Cu (Fm-3m), Cl-Cl pair (Cl on Cu's site), 108-site supercell
functional: DFT (r2SCAN)
remark: this method missed its lab check on indium's pairs in Cu and Ag; the two sharing one site, which wasn't tried, may be lower; the interaction reaches far, so further shells and periodic images may matter
maximum binding energy among the configurations examined (attraction positive): 0.647 eV

single Rh atom on freestanding 1H-phase MoS2 monolayer with both S atoms removed from each of two neighbouring columns
functional: r2SCAN+rVV10
remark: this method missed its lab check
binding energy at the most stable site, relative to the free atom (positive = bound): 4.88 eV
penetration transition-state energy vs. free atom: -3.37 eV
adsorption energy at the most stable site relative to bulk Rh, negative if more stable than the bulk: 0.91 eV
formation energy of the pass-through transition state, referenced to bulk Rh: 2.41 eV
energy at the most stable site relative to an adatom on the pristine sheet: -1.89 eV
ΔE_TS for passing through the sheet (ref. adatom on pristine sheet): -0.39 eV

single Ir atom on freestanding 1H-WS2 monolayer with an S divacancy formed by removing the top and bottom S atoms of one column
functional: r2SCAN+rVV10
remark: this method missed its lab check
binding energy at the most stable site, relative to the free atom (positive = bound): 5.29 eV
penetration transition-state energy vs. free atom: -3.05 eV
adsorption energy at the most stable site relative to bulk Ir, negative if more stable than the bulk: 2.29 eV
formation energy of the pass-through transition state, referenced to bulk Ir: 4.53 eV
energy at the most stable site relative to an adatom on the pristine sheet: -2.49 eV
ΔE_TS for passing through the sheet (ref. adatom on pristine sheet): -0.25 eV

one Sc atom on a substrate-free 1T-PtSe2 single layer with an isolated Se vacancy in the upper atomic plane of Se
functional: RPBE on r2SCAN+rVV10 geometries
remark: the same calculation in r2SCAN+rVV10 missed its lab check; a lower state that displaces an atom of the sheet isn't counted
binding energy at the most stable site, relative to the free atom (positive = bound): 5.18 eV
energy at the most stable site relative to an adatom on the pristine sheet: -1.64 eV

one Bi atom on a substrate-free 1T-PtS2 single layer with an isolated S vacancy in the upper atomic plane of S
functional: HSE06+rVV10 on r2SCAN+rVV10 geometries
remark: the same calculation in r2SCAN+rVV10 missed its lab check; may not be converged
binding energy at the most stable site, relative to the free atom (positive = bound): 3.59 eV
penetration transition-state energy vs. free atom: -0.30 eV
energy at the most stable site relative to an adatom on the pristine sheet: -2.70 eV
ΔE_TS for passing through the sheet (ref. adatom on pristine sheet): 0.60 eV

Pd adatom on free-standing 1H-MoS2 monolayer with a MoS_6 vacancy, one Mo removed with all six nearest S
functional: RPBE on r2SCAN+rVV10 geometries
remark: the same calculation in r2SCAN+rVV10 missed its lab check; the empty opening is metastable
binding energy at the most stable site, relative to the free atom (positive = bound): 4.73 eV
energy at the most stable site relative to an adatom on the pristine sheet: -3.21 eV

single Ni atom on freestanding 1H-WSe2 monolayer with an Se divacancy formed by removing the top and bottom Se atoms of one column
functional: RPBE on r2SCAN+rVV10 geometries
remark: the same calculation in r2SCAN+rVV10 missed its lab check
binding energy at the most stable site, relative to the free atom (positive = bound): 3.35 eV
penetration transition-state energy vs. free atom: -1.20 eV
energy at the most stable site relative to an adatom on the pristine sheet: -1.34 eV
ΔE_TS for passing through the sheet (ref. adatom on pristine sheet): 0.81 eV

single K adatom on suspended graphene containing a divacancy with its 4 edge atoms alternately replaced by N and O
functional: rev-vdW-DF2 on r2SCAN+rVV10 geometries
remark: the same calculation in r2SCAN+rVV10 missed its lab check
binding energy at the most stable site, relative to the free atom (positive = bound): 2.46 eV
energy at the most stable site relative to an adatom on the pristine sheet: -1.21 eV

Ru adatom on free-standing 1H-MoS2 monolayer with a θ = 21.8° 5-7 tilt GB featuring Mo-Mo bonds
functional: r2SCAN+rVV10
remark: this method missed its lab check
binding energy at the most stable site, relative to the free atom (positive = bound): 5.70 eV
penetration transition-state energy vs. free atom: -4.52 eV
adsorption energy at the most stable site relative to bulk Ru, negative if more stable than the bulk: 0.98 eV
formation energy of the pass-through transition state, referenced to bulk Ru: 2.15 eV
energy at the most stable site relative to an adatom on the pristine sheet: -2.85 eV
ΔE_TS for passing through the sheet (ref. adatom on pristine sheet): -1.67 eV

single Mn atom on freestanding pristine monolayer 1H-MoSe2
functional: HSE06+rVV10 on r2SCAN+rVV10 geometries
remark: the same calculation in r2SCAN+rVV10 missed its lab check
binding energy at the most stable site, relative to the free atom (positive = bound): 0.68 eV
penetration transition-state energy vs. free atom: 0.85 eV

single Cu atom on freestanding h-BN monolayer with a 21.8° tilt grain boundary of pentagon-heptagon (5-7) pairs containing N-N bonds
functional: r2SCAN+rVV10
remark: this method missed its lab check
binding energy at the most stable site, relative to the free atom (positive = bound): 0.86 eV
penetration transition-state energy vs. free atom: 1.05 eV
adsorption energy at the most stable site relative to bulk Cu, negative if more stable than the bulk: 3.28 eV
formation energy of the pass-through transition state, referenced to bulk Cu: 5.19 eV
energy at the most stable site relative to an adatom on the pristine sheet: -0.28 eV
ΔE_TS for passing through the sheet (ref. adatom on pristine sheet): 1.63 eV

isolated Mo atom on suspended defect-free single-layer 2H-WSe2, strained 6% biaxially in tension
functional: HSE06+rVV10 on r2SCAN+rVV10 geometries
remark: the same calculation in r2SCAN+rVV10 missed its lab check
binding energy at the most stable site, relative to the free atom (positive = bound): 4.85 eV

one tungsten atom on an unsupported 1H-phase NbS2 monolayer with one sulfur vacancy on the upper side
functional: rev-vdW-DF2
remark: the same calculation in r2SCAN+rVV10 missed its lab check; a lower state that displaces an atom of the sheet isn't counted
binding energy at the most stable site, relative to the free atom (positive = bound): 6.56 eV
adsorption energy at the most stable site relative to bulk W, negative if more stable than the bulk: 2.18 eV
energy at the most stable site relative to an adatom on the pristine sheet: 0.83 eV

Al (Fm-3m), F-H pair (F off-centre on a vacant Al site and interstitial H), 108-site supercell
functional: RPBE on rescaled r2SCAN geometries
remark: not checked against measurements; takes r2SCAN's k-mesh correction, which is too large for this functional; may include binding to the vacancy beside F; the interaction reaches far, so further shells and periodic images may matter
maximum binding energy among the configurations examined (attraction positive): 0.377 eV

one Nb atom on a substrate-free 1T-HfSe2 single layer with an isolated Se vacancy in the upper atomic plane of Se
functional: rev-vdW-DF2 on r2SCAN+rVV10 geometries
remark: the same calculation in r2SCAN+rVV10 missed its lab check
binding energy at the most stable site, relative to the free atom (positive = bound): 5.25 eV

single Na atom on freestanding graphene containing a C monovacancy at 2% biaxial tension
functional: HSE06+rVV10 on r2SCAN+rVV10 geometries
remark: the same calculation in r2SCAN+rVV10 missed its lab check
binding energy at the most stable site, relative to the free atom (positive = bound): 2.34 eV